Bi$_2$O$_{12}$PdSe$_4$(100) surface (P2$_1$/c, monoclinic), outermost layer O, subsurface BiO | r²SCAN | perpendicular relaxation of the outermost oxygen atoms away from the slab's central plane: 0.00 Å